When a two-dimensional structure of monoclinic ordered ZrS₁.₇₅Se₀.₂₅ (space group No. 8) (1 layer thick) is calculated with DFT (LDA), the ionization potential is 6.44 eV.
When the (010) face of orthorhombic Au₅PdCa₆ (space group No. 65) (film thickness 7.5 Å) is calculated with DFT-HSE06, the calculated band gap is 0.00 eV.
We ran DFT-HSE06 on a S substitutional on O (site 7 of 9) in trigonal Lu₃YLa₂O₉ (space group No. 156) (2.78% S substitution) and found that its calculated widest gap near the Fermi level is 4.894 eV and its calculated gap between filled and empty levels is 4.894 eV.
When the (100) surface of Sc2InN3 (space group P4/nmm) (9.6 Å film) is calculated with PET-OMat-S (machine-learned potential), the surface energy is 2.08 J/m².
When the (100) face of monoclinic Pd₄PtTa₂ (space group No. 12) (film thickness 8.9 Å) is calculated with DFT-PBEsol, the surface energy is 2.37 J/m².
We ran DFT-r2SCAN on an Al substitutional on Fe (site 1 of 4) in trigonal Co₃Fe₂ (space group No. 156) (6.25% Al substitution) (remark: doubtful: differences from other cells or methods may come from unequal k-meshes, smearings or other settings) and found that its net spin moment of the cell is 83.33 μB.
When monoclinic CsAsH (space group No. 12) is calculated with DFT-r2SCAN, the mean electron mass is 0.47 electron masses.
We ran r2SCAN+D3(BJ)-ATM on a Bi substitutional on Ge in orthorhombic AlYGeO₅ (space group No. 55) (1 out of 4) (remark: doubtful) and found that its net spin moment of the cell is 1 μB.